Calculated properties

triclinic BaBS3 (P1), V_S^0 center (site 1 of 6), 30-atom simulation cell, with respect to the elemental phases by r2SCAN -> formation energy 2.3 eV
monoclinic Pt3Pd4Au (C2/m), Au_Pd^0 center (next to 3 Au, 4 Pd and 5 Pt), 32-atom simulation cell, with respect to the elemental phases by r²SCAN+SOC (remark: doubtful: it includes the strain energy of another functional's geometry) -> formation energy 0.1 eV
trigonal Hf2VN3 (P-3m1), v_V^0 center, 24-atom simulation cell, with respect to the elemental phases by HSE06 (remark: doubtful: it includes the strain energy of another functional's geometry) -> formation energy -1.9 eV
La3Ti4O12 (Amm2), neutral H interstitial, 38-atom cell, from the pure elements by WC (remark: doubtful: it includes the strain energy of another functional's geometry) -> formation energy 0.3 eV
tetragonal Ba2Al7Ge (P-4m2), C_i^0 center, 40-atom simulation cell, with respect to the elemental phases by PBEsol -> formation energy 1.2 eV
Pt2CuGa (I4/mmm), neutral Cu vacancy, 32-atom cell, from the pure elements by r2SCAN -> formation energy 0.5 eV
triclinic Y6GeP2Se3 (P-1), Se_i^0 center, 36-atom simulation cell, with respect to the elemental phases by PBEsol (remark: doubtful: it relaxed to a cell whose proportions differ from the given one's by over 8%) -> formation energy 2.2 eV
tetragonal La2AgAl7 (P-4m2), V_Al^0 center (site 3 of 5), 40-atom simulation cell, with respect to the elemental phases by r2SCAN -> formation energy 0.9 eV
rhombohedral La4Ni3Pb4 (R3), Ni_La^0 center (7-fold site), 33-atom simulation cell, with respect to the elemental phases by MACE-MPA-0 (machine-learned potential) -> formation energy 0.9 eV
cubic RhCo3N (Pm-3m), Co_Rh^0 center, 40-atom simulation cell, with respect to the elemental phases by LDA (remark: doubtful: it includes the strain energy of another functional's geometry) -> formation energy 0.1 eV
tetragonal NaBa4CuC2O10 (I-42m), V_O^0 center (site 1 of 3), 36-atom simulation cell, with respect to the elemental phases by HSE06 -> formation energy 4.9 eV
Cu3TeS3F (R3m), neutral Cu interstitial, 32-atom cell, from the pure elements by vdW-DF3-opt1 (remark: doubtful: it includes the strain energy of another functional's geometry) -> formation energy 0.7 eV
tetragonal Sr2ZnGa4Ge3 (P-4m2), Zn_Ge^0 center (5-fold site), 30-atom simulation cell, with respect to the elemental phases by HSE06 (remark: doubtful: it includes the strain energy of another functional's geometry) -> formation energy 0.0 eV
triclinic La6Sn2Te3S (P-1), H_i^0 center, 36-atom simulation cell, with respect to the elemental phases by r2SCAN -> formation energy -0.3 eV
monoclinic In7GaP7As (Pm), V_In^0 center (site 4 of 7), 32-atom simulation cell, with respect to the elemental phases by r2SCAN -> formation energy 4.1 eV
rhombohedral Be17Ta2 (R-3m), V_Be^0 center (10-fold site), 38-atom supercell, Ta-rich conditions by HSE06 (remark: doubtful: it includes the strain energy of another functional's geometry) -> formation energy 1.4 eV
hexagonal TiCoSn (P6_3/mmc), V_Co^0 center, 36-atom simulation cell, with respect to the elemental phases by PBEsol -> formation energy 0.4 eV
FePt2Ga (I4/mmm), neutral Pt-on-Ga antisite, 32-atom cell, from the pure elements by PET-OMat-S (machine-learned potential) -> formation energy 0.3 eV
K4CdCl6 (R-3c), neutral Cd-on-K antisite (8-fold site), 44-atom cell, from the pure elements by PBEsol -> formation energy 3.7 eV
rhombohedral Ga4Al2BP7 (R3m), B_P^0 center (site 1 of 7), 56-atom simulation cell, with respect to the elemental phases by PET-OMat-S (machine-learned potential) -> formation energy 2.5 eV
orthorhombic La4Pt3Au (Pmm2), Pt_La^0 center (next to 7 Pt), 32-atom simulation cell, with respect to the elemental phases by HSE06 (remark: doubtful: it includes the strain energy of another functional's geometry) -> formation energy 1.9 eV
monoclinic BaAgAuS2 (C2/m), V_Ag^0 center, 30-atom simulation cell, with respect to the elemental phases by HSE06 (remark: doubtful: it includes the strain energy of another functional's geometry) -> formation energy 1.1 eV
Sc4PdZnAl2 (R-3m), neutral Sc-on-Zn antisite, 32-atom cell, from the pure elements by optB88-vdW (remark: doubtful: it includes the strain energy of another functional's geometry) -> formation energy 1.1 eV
orthorhombic Hf6Fe5Ni (Immm), Hf_Fe^0 center (site 2 of 3), 24-atom simulation cell, with respect to the elemental phases by PBEsol -> formation energy 2.7 eV
tetragonal Cu6TaVTe8 (P-4m2), Te_Cu^0 center (site 1 of 3), 32-atom simulation cell, with respect to the elemental phases by PBEsol -> formation energy 2.6 eV
trigonal Ba3Ru2ZnO9 (P-3m1), V_O^0 center (next to 2 Ru), 30-atom simulation cell, with respect to the elemental phases by MACE-MPA-0 (machine-learned potential) -> formation energy 3.0 eV
orthorhombic KAs (P2_12_12_1), V_K^0 center (5-fold site), 32-atom supercell, K-rich conditions by r2SCAN -> formation energy 1.7 eV
orthorhombic TiMo2NbSe8 (Pmm2), V_Se^0 center (next to 2 Mo and 1 Ti), 24-atom simulation cell, with respect to the elemental phases by r2SCAN (remark: doubtful: it includes the strain energy of another functional's geometry) -> formation energy 2.1 eV
TaWMo2N4 (C2), neutral Mo vacancy (site 2 of 2), 24-atom cell, from the pure elements by optB88-vdW (remark: doubtful: it includes the strain energy of another functional's geometry) -> formation energy -1.3 eV
monoclinic PtNb2Se6 (C2/m), V_Se^0 center (site 3 of 3), 27-atom simulation cell, with respect to the elemental phases by r²SCAN+D3(BJ) -> formation energy 2.0 eV
tetragonal La14YAl (P4/mmm), V_La^0 center (site 2 of 5), 32-atom simulation cell, with respect to the elemental phases by HSE06 (remark: doubtful: it includes the strain energy of another functional's geometry) -> formation energy 1.5 eV
orthorhombic LuScZrO5 (Cmc2_1), V_Sc^0 center, 32-atom simulation cell, with respect to the elemental phases by PBEsol -> formation energy 13.9 eV